BaAu2 (space group P6/mmm) by DFT-r2SCAN → TCR at room temperature 0.34 % per K, resistivity ρ at T = 77 K 4.4 uOhm cm, 8 nm wire resistivity at room temperature along the best of three axes 34 uOhm cm, current-weighted electron mean free path at room temperature 14 nm, Drude scattering time τ at room temperature 15 fs, Wiedemann–Franz estimate of κe at room temperature 39 W/m·K
W (space group Im-3m) by DFT-r2SCAN → TCR at room temperature 0.37 % per K, resistivity ρ at T = 77 K 0.66 uOhm cm, 8 nm wire resistivity at room temperature along the best of three axes 18 uOhm cm, current-weighted electron mean free path at room temperature 19 nm, Drude scattering time τ at room temperature 17 fs, Wiedemann–Franz estimate of κe at room temperature 140 W/m·K
Tm2Pd2Pb (space group P4/mbm) by DFT-r2SCAN → TCR at room temperature 0.34 % per K, resistivity ρ at T = 77 K 5.4 uOhm cm, 8 nm wire resistivity at room temperature along the best of three axes 22 uOhm cm, current-weighted electron mean free path at room temperature 6.6 nm, Drude scattering time τ at room temperature 9.2 fs, Wiedemann–Franz estimate of κe at room temperature 30 W/m·K
Ti3TaN4 (space group Pm-3m) by DFT-r2SCAN → TCR at room temperature 0.39 % per K, resistivity ρ at T = 77 K 3.0 uOhm cm, 8 nm wire resistivity at room temperature along the best of three axes 28 uOhm cm, current-weighted electron mean free path at room temperature 2.3 nm, Drude scattering time τ at room temperature 2.8 fs, Wiedemann–Franz estimate of κe at room temperature 31 W/m·K
Ta2Co (space group I4/mcm) by PBEsol+SOC → TCR at room temperature 0.36 % per K, resistivity ρ at T = 77 K 8.4 uOhm cm, 8 nm wire resistivity at room temperature along the best of three axes 64 uOhm cm, current-weighted electron mean free path at room temperature 3.0 nm, Drude scattering time τ at room temperature 8.4 fs, Wiedemann–Franz estimate of κe at room temperature 14 W/m·K
L10 AgAu (space group P4/mmm) by PBEsol+SOC → TCR at room temperature 0.35 % per K, resistivity ρ at T = 77 K 0.54 uOhm cm, 8 nm wire resistivity at room temperature along the best of three axes 15 uOhm cm, current-weighted electron mean free path at room temperature 39 nm, Drude scattering time τ at room temperature 29 fs, Wiedemann–Franz estimate of κe at room temperature 280 W/m·K
Sr4GaSi3 (space group Pmm2) by DFT-r2SCAN → TCR at room temperature 0.36 % per K, resistivity ρ at T = 77 K 7.0 uOhm cm, 8 nm wire resistivity at room temperature along the best of three axes 45 uOhm cm, current-weighted electron mean free path at room temperature 13 nm, Drude scattering time τ at room temperature 23 fs, Wiedemann–Franz estimate of κe at room temperature 17 W/m·K
Pd5TlP (space group P4/mmm) by PBEsol+SOC → TCR at room temperature 0.36 % per K, resistivity ρ at T = 77 K 2.3 uOhm cm, 8 nm wire resistivity at room temperature along the best of three axes 31 uOhm cm, current-weighted electron mean free path at room temperature 27 nm, Drude scattering time τ at room temperature 36 fs, Wiedemann–Franz estimate of κe at room temperature 56 W/m·K